Calculations on HfTi3O8 [Pm] with DFT-PBEsol yield a lattice constant a of 6.034 Å, a lattice constant b of 3.790 Å, a lattice constant c of 9.143 Å, a density of 3.575 g/cm³, a mean distance to the nearest neighbour of 1.855 Å and a β of the conventional cell of 90.78 °. With DFT-PBE, we obtain for monoclinic TaTiRe₂ [P2/m] (-1.5% biaxial strain parallel to (001)) a lattice constant a of 2.741 Å, a lattice constant b of 4.313 Å, a lattice constant c of 5.328 Å, a density of 16.02 g/cm³, a mean distance to the nearest neighbour of 2.667 Å and a shortest distance from Ti to its first shell of neighbours of 2.658 Å. With DFT-PBE, we obtain for IrCo5 [Amm2] (-2% biaxial strain in the (100) plane) a lattice constant a of 4.148 Å, a lattice constant b of 2.525 Å, a lattice constant c of 12.90 Å, a density of 11.97 g/cm³, a mean distance to the nearest neighbour of 2.446 Å and a shortest distance from Co to its first shell of neighbours of 2.396 Å. Calculations on EuNi3Al9 [R32] with PBE+U yield a lattice constant a of 7.316 Å and a lattice constant c of 27.95 Å. Calculations on orthorhombic TiMo [Cmmm] (under 16 GPa pressure) with DFT-PBE yield a lattice constant a of 3.088 Å, a lattice constant b of 4.553 Å, a lattice constant c of 4.195 Å, a density of 8.098 g/cm³, a mean distance to the nearest neighbour of 2.604 Å and a shortest distance from Ti to its first shell of neighbours of 2.604 Å. Calculations on Cs2Ge2Cl3Br3 [Cm] (-1.2% biaxial strain in the (001) plane) with DFT (LDA) yield a lattice constant a of 7.407 Å, a lattice constant b of 7.387 Å, a lattice constant c of 10.58 Å, a density of 4.343 g/cm³, a mean distance to the nearest neighbour of 2.749 Å and a shortest distance from Cs to its first shell of neighbours of 3.603 Å. Calculations on monoclinic In₃GaN₄ [Pm] (uniaxial [010] strain of +3%) with DFT-r2SCAN yield a lattice constant a of 5.554 Å, a lattice constant b of 3.550 Å, a lattice constant c of 5.936 Å, a density of 6.672 g/cm³, a mean distance to the nearest neighbour of 2.059 Å and a shortest distance from Ga to its first shell of neighbours of 1.946 Å. With DFT-PBE, we obtain for Ba2ZrTiO6 [P4/mmm] (-2.25% biaxial strain in the (001) plane) a lattice constant a of 5.690 Å, a lattice constant c of 4.213 Å, a density of 6.206 g/cm³, a mean distance to the nearest neighbour of 2.173 Å, a shortest distance from Zr to its first shell of neighbours of 2.072 Å and a longest distance from Zr to its first shell of neighbours of 2.106 Å. With DFT-PBEsol, we obtain for monoclinic SnGe₅N₈ [Pm] (+2.4% biaxial strain parallel to (001)) a lattice constant a of 8.295 Å, a lattice constant b of 3.212 Å, a lattice constant c of 8.138 Å, a density of 5.273 g/cm³, a mean distance to the nearest neighbour of 1.857 Å and a shortest distance from N to its first shell of neighbours of 1.806 Å. With DFT (LDA), we obtain for monoclinic TaNbO₅ [Pm] (uniaxial [001] strain of -1%) a lattice constant a of 3.799 Å, a lattice constant b of 3.809 Å, a lattice constant c of 6.646 Å, a density of 6.310 g/cm³, a longest distance from O to its first shell of neighbours of 2.220 Å and a mean transverse strain of 0.509 %. Calculations on 2H-SiGe (+3.6% biaxial strain parallel to (0001)) with DFT-r2SCAN yield a lattice constant a of 4.044 Å, a lattice constant c of 6.402 Å, a density of 3.689 g/cm³, a mean distance to the nearest neighbour of 2.425 Å, a shortest distance from Si to its first shell of neighbours of 2.425 Å and a longest distance from Si to its first shell of neighbours of 2.460 Å. Calculations on tetragonal ScTaO₄ [I-4m2] with DFT (LDA) yield a lattice constant a of 3.902 Å, a lattice constant c of 10.11 Å, a density of 6.254 g/cm³ and a mean distance to the nearest neighbour of 1.980 Å.